DFT results

formula & space group & case & functional & remark & result \\
\hline
Ba$_2$PbZn$_3$O$_6$ & C2 & - & PBE & - & mean distance from Ba to its 4 nearest neighbours 2.698 Å; mean distance from Pb to its 4 nearest neighbours 2.551 Å \\
BaSrF$_2$I$_2$ & - & freestanding sheet & PBEsol & doubtful & mean distance from Ba to its 4 nearest neighbours 2.647 Å \\